Calculated properties

AgAuCu2Sn4 (space group P3m1)
functional: SevenNet-l3i5 (machine-learned potential)
volume: 21.6 Å^3/atom

Hf2CN (space group R-3m)
functional: DFT (PBE)
lattice parameter along the a axis: 3.257 Å
c: 15.97 Å
mass per unit volume: 13.01 g/cc
mean nearest-neighbour (NN) spacing: 2.297 Å